First-principles data

InBr (indium(I) bromide) [#63] by rev-vdW-DF2 -> longest center-to-vertex distance in the In coordination polyhedron 3.863 Å